{"formula": "BiCdO2Br", "sg": "I4mm", "xc": "r2SCAN+rVV10", "crystallographic density D_x [g/cm^3]": 7.68, "formation energy ΔE_cp relative to the most competing phases [meV per atom]": 45, "cohesion energy [eV atom⁻¹]": 3.48}
{"formula": "tetragonal scandium nickel phosphide ScNi4P2", "sg": "P4_2/mnm", "xc": "r2SCAN meta-GGA", "crystallographic density D_x [g/cm^3]": 6.75, "formation energy ΔE_cp relative to the most competing phases [meV per atom]": -34, "cohesion energy [eV atom⁻¹]": 5.06, "DOS at E_F [per eV per atom]": 0.68}
{"formula": "tetragonal hafnium zirconium antimonide HfZrSb", "sg": "I4/mmm", "xc": "r2SCAN meta-GGA", "crystallographic density D_x [g/cm^3]": 9.71, "formation energy ΔE_cp relative to the most competing phases [meV per atom]": -5, "cohesion energy [eV atom⁻¹]": 5.52, "DOS at E_F [per eV per atom]": 0.57}
{"formula": "trigonal Cl7TeZr3", "sg": "P3m1", "xc": "r2SCAN+rVV10", "crystallographic density D_x [g/cm^3]": 3.51, "formation energy ΔE_cp relative to the most competing phases [meV per atom]": 5, "cohesion energy [eV atom⁻¹]": 4.62}
{"formula": "monoclinic scandium titanium nitride Sc2Ti2N3", "sg": "C2/m", "xc": "r2SCAN meta-GGA", "crystallographic density D_x [g/cm^3]": 4.50, "formation energy ΔE_cp relative to the most competing phases [meV per atom]": 40, "cohesion energy [eV atom⁻¹]": 6.36, "DOS at E_F [per eV per atom]": 0.39}
{"formula": "LaScSi", "sg": "I4/mmm", "xc": "r2SCAN meta-GGA", "crystallographic density D_x [g/cm^3]": 4.57, "formation energy ΔE_cp relative to the most competing phases [meV per atom]": -27, "cohesion energy [eV atom⁻¹]": 4.91, "DOS at E_F [per eV per atom]": 0.55}
{"formula": "rhombohedral Bi6O12Sb", "sg": "R-3", "xc": "r2SCAN meta-GGA", "crystallographic density D_x [g/cm^3]": 8.98, "formation energy ΔE_cp relative to the most competing phases [meV per atom]": 56, "cohesion energy [eV atom⁻¹]": 3.93, "DOS at E_F [per eV per atom]": 0.49}
{"formula": "monoclinic barium niobium nitride Ba2NbN3", "sg": "C2/c", "xc": "r2SCAN meta-GGA", "crystallographic density D_x [g/cm^3]": 5.62, "formation energy ΔE_cp relative to the most competing phases [meV per atom]": -116, "cohesion energy [eV atom⁻¹]": 5.39}
{"formula": "tetragonal Co8Ni23Ru intermetallic", "sg": "P4/mmm", "xc": "r2SCAN meta-GGA", "crystallographic density D_x [g/cm^3]": 9.28, "formation energy ΔE_cp relative to the most competing phases [meV per atom]": 40, "cohesion energy [eV atom⁻¹]": 4.70, "DOS at E_F [per eV per atom]": 0.96}
{"formula": "orthorhombic strontium aluminum arsenide Sr3AlAs3", "sg": "Cmce", "measured": "Sr3AlAs3 (orthorhombic): density 4.29 g/cm³ (200 K, from X-ray cell)", "xc": "r2SCAN meta-GGA", "crystallographic density D_x [g/cm^3]": 4.24, "formation energy ΔE_cp relative to the most competing phases [meV per atom]": -42, "cohesion energy [eV atom⁻¹]": 3.79}
{"formula": "orthorhombic rubidium copper tantalum telluride RbCu2TaTe4", "sg": "Ama2", "xc": "r2SCAN meta-GGA", "crystallographic density D_x [g/cm^3]": 5.86, "formation energy ΔE_cp relative to the most competing phases [meV per atom]": -8, "cohesion energy [eV atom⁻¹]": 3.75}
{"formula": "rhombohedral CNZr2", "sg": "R-3m", "xc": "r2SCAN meta-GGA", "crystallographic density D_x [g/cm^3]": 6.88, "formation energy ΔE_cp relative to the most competing phases [meV per atom]": 7, "cohesion energy [eV atom⁻¹]": 7.46, "DOS at E_F [per eV per atom]": 0.25}
{"formula": "Na2NiH4", "sg": "I4/mmm", "xc": "DFT (PBEsol)", "crystallographic density D_x [g/cm^3]": 2.68, "formation energy ΔE_cp relative to the most competing phases [meV per atom]": -1, "DOS at E_F [per eV per atom]": 0.14}
{"formula": "monoclinic Ga7La24O48Sb", "sg": "Cm", "xc": "r2SCANh", "crystallographic density D_x [g/cm^3]": 6.14, "formation energy ΔE_cp relative to the most competing phases [meV per atom]": 18}
{"formula": "monoclinic Ba2Ir2Sn intermetallic", "sg": "C2/c", "xc": "r2SCAN meta-GGA", "crystallographic density D_x [g/cm^3]": 9.55, "formation energy ΔE_cp relative to the most competing phases [meV per atom]": 98, "cohesion energy [eV atom⁻¹]": 4.77, "DOS at E_F [per eV per atom]": 0.21}
{"formula": "hexagonal CSY2", "sg": "P6_3/mmc", "xc": "r2SCAN meta-GGA", "crystallographic density D_x [g/cm^3]": 4.79, "formation energy ΔE_cp relative to the most competing phases [meV per atom]": 28, "cohesion energy [eV atom⁻¹]": 6.22}
{"formula": "monoclinic barium tin sulfide Ba2Sn3S8", "sg": "C2/m", "xc": "r2SCAN meta-GGA", "crystallographic density D_x [g/cm^3]": 4.07, "formation energy ΔE_cp relative to the most competing phases [meV per atom]": 56, "cohesion energy [eV atom⁻¹]": 3.94}
{"formula": "Gd2MgIr2", "sg": "Immm", "xc": "r2SCAN meta-GGA", "crystallographic density D_x [g/cm^3]": 11.33, "formation energy ΔE_cp relative to the most competing phases [meV per atom]": -22, "cohesion energy [eV atom⁻¹]": 5.54, "DOS at E_F [per eV per atom]": 0.50}
{"formula": "monoclinic sodium trivanadate (NaV3O8)", "sg": "P2_1/m", "xc": "r2SCAN+U", "crystallographic density D_x [g/cm^3]": 3.38, "formation energy ΔE_cp relative to the most competing phases [meV per atom]": -14}
{"formula": "orthorhombic lutetium molybdate", "xc": "r2SCAN meta-GGA", "crystallographic density D_x [g/cm^3]": 4.06, "formation energy ΔE_cp relative to the most competing phases [meV per atom]": -17, "cohesion energy [eV atom⁻¹]": 6.21}
{"formula": "monoclinic As3GeSi2", "sg": "C2/m", "xc": "optB86b-vdW", "crystallographic density D_x [g/cm^3]": 4.26, "formation energy ΔE_cp relative to the most competing phases [meV per atom]": -1}
{"formula": "monoclinic strontium ruthenium niobium oxide Sr2RuNbO6", "sg": "P2_1/c", "xc": "r2SCAN meta-GGA", "crystallographic density D_x [g/cm^3]": 6.14, "formation energy ΔE_cp relative to the most competing phases [meV per atom]": 5, "cohesion energy [eV atom⁻¹]": 6.03}
{"formula": "epsilon-cobalt", "sg": "P4_132", "measured": "Co (hcp, P63/mmc): cohesive energy 4.39 eV per atom; Co (hexagonal, P63/mmc): density 8.8 g/cm³ (293 K)", "xc": "r2SCAN meta-GGA", "crystallographic density D_x [g/cm^3]": 8.97, "formation energy ΔE_cp relative to the most competing phases [meV per atom]": 60, "cohesion energy [eV atom⁻¹]": 4.67, "DOS at E_F [per eV per atom]": 0.71}
{"formula": "rhombohedral AsCuGeS", "sg": "R3m", "xc": "r2SCAN+rVV10", "crystallographic density D_x [g/cm^3]": 5.10, "formation energy ΔE_cp relative to the most competing phases [meV per atom]": -18, "cohesion energy [eV atom⁻¹]": 3.84}
{"formula": "CaAs2O6", "sg": "P-31m", "xc": "r2SCAN meta-GGA", "crystallographic density D_x [g/cm^3]": 4.59, "cohesion energy [eV atom⁻¹]": 4.70}
{"formula": "Ni5Ge2", "sg": "P63cm", "xc": "DFT (PBEsol)", "crystallographic density D_x [g/cm^3]": 9.14, "formation energy ΔE_cp relative to the most competing phases [meV per atom]": 22, "DOS at E_F [per eV per atom]": 0.63}
{"formula": "trigonal yttrium carbide Y3C2", "sg": "P-3m1", "xc": "vdW-DF3-opt2", "crystallographic density D_x [g/cm^3]": 4.72, "formation energy ΔE_cp relative to the most competing phases [meV per atom]": 11, "DOS at E_F [per eV per atom]": 0.45}
{"formula": "rhombohedral Bi3SbTe6", "sg": "R3m", "xc": "r2SCAN+rVV10", "crystallographic density D_x [g/cm^3]": 7.25, "formation energy ΔE_cp relative to the most competing phases [meV per atom]": 1, "cohesion energy [eV atom⁻¹]": 2.75}
{"formula": "ErPt2Cu", "sg": "P4/mmm", "xc": "r2SCAN meta-GGA", "crystallographic density D_x [g/cm^3]": 15.84, "formation energy ΔE_cp relative to the most competing phases [meV per atom]": -1, "DOS at E_F [per eV per atom]": 0.15}
{"formula": "orthorhombic AsInO3", "sg": "Pnma", "xc": "r2SCAN meta-GGA", "crystallographic density D_x [g/cm^3]": 6.30, "formation energy ΔE_cp relative to the most competing phases [meV per atom]": 43, "cohesion energy [eV atom⁻¹]": 4.27}
{"formula": "tetragonal scandium tin carbide Sc4Sn2C", "sg": "I4/mmm", "xc": "r2SCAN meta-GGA", "crystallographic density D_x [g/cm^3]": 4.81, "formation energy ΔE_cp relative to the most competing phases [meV per atom]": -15, "cohesion energy [eV atom⁻¹]": 5.18, "DOS at E_F [per eV per atom]": 0.07}
{"formula": "tetragonal lithium beryllium lead arsenide Li3Be2PbAs", "sg": "P-4m2", "case": "without spin polarization", "xc": "r2SCAN meta-GGA", "crystallographic density D_x [g/cm^3]": 5.03, "cohesion energy [eV atom⁻¹]": 2.78}